* GeSi7C8 (P3m1): GFN1-xTB (tight binding) bulk modulus K 200 GPa
* Au2InSnSb2 (R3m), +1.5% axial strain in the [0001] direction: PET-OMAD-S (machine-learned potential) strain energy 0.417 meV/atom, uniaxial stress (tension positive) -0.051 GPa